We ran hybrid DFT (HSE06) on MgCd2SeSTe (space group Cm) (+3% biaxial strain in the (001) plane) and found that its calculated band gap is 1.94 eV. When ordered Mg₀.₅Zn₀.₅Se₀.₂₅Te₀.₇₅ (space group P-4m2, no. 115) (+2.25% [100]/[001] shear strain) is calculated with PBEsol+D3(BJ), the calculated band gap is 1.67 eV. When Li₂PbSSe₂ (space group Cmc2₁, no. 36) is calculated with hybrid DFT (HSE06), the calculated band gap is 1.77 eV. When VRuCoSi₃ (space group R3m, no. 160) (under biaxial strain of -1% in the (0001) plane) is calculated with HISS, the calculated band gap is 0.00 eV. When Sr₄CdO₅ (space group I4/mmm, no. 139) is calculated with r²SCAN0+SOC, the calculated band gap is 4.15 eV. When ordered BaTe₀.₆S₀.₂Se₀.₂ (space group Cm, no. 8) is calculated with DFT (r2SCAN), the calculated band gap is 1.99 eV. We ran DFT (r2SCAN) on ordered Hg₀.₂₅Zn₀.₇₅Se (space group R3m, no. 160) (in the unit cell of HgZn₃S₄) and found that its calculated band gap is 1.05 eV. When Sr2Bi2O7 (space group Imma) (+1% biaxial strain in the (010) plane) is calculated with r²SCAN+D4, the calculated band gap is 0.81 eV. When Pd5InSe (space group P4/mmm) is calculated with hybrid DFT (HSE06), the calculated band gap is 0.00 eV. We ran WC on NbPtAl2 (space group P4/mmm) (+1.5% uniaxial strain along [001], other dimensions held) and found that its calculated band gap is 0.00 eV. We ran HSE12s on PbGeSi6 (space group Amm2) (remark: doubtful: so small a gap may close between the k-points) and found that its calculated band gap is 0.04 eV. When ordered YOBr₀.₅I₀.₅ (space group P4mm, no. 99) is calculated with HSE06+D3, the calculated band gap is 4.51 eV. When BaSr5SSe3Te2 (space group Cm) is calculated with GW (G0W0@HSE06), the calculated band gap is 3.11 eV. When WTiSe₃Te (space group P3m1, no. 156) (under biaxial strain of -1.5% in the (0001) plane) is calculated with rVV10, the calculated band gap is 0.00 eV. We ran B3LYP on ordered Mg₀.₅Cd₀.₂₅Zn₀.₂₅O (space group P4mm, no. 99) (-4.5% (001) biaxial strain, out-of-plane dimension fixed) and found that its calculated band gap is 2.39 eV. We ran revPBE0 on Ag2ZnSiO4 (space group Pc) (+1.5% biaxial strain in the (001) plane) and found that its calculated band gap is 3.03 eV.